{"formula": "Zn(OH)2·3H2O", "sg": "P1", "xc": "DFT-r2SCAN", "density [g cm⁻³]": 2.39, "decomposition energy ΔEd (compound minus competing phases) [meV atom⁻¹]": 31, "cohesive energy per atom [eV atom⁻¹]": 3.55}
{"formula": "Au5Lu4Ca", "sg": "No. 63", "xc": "DFT-r2SCAN", "V/N [Å³/atom]": 23}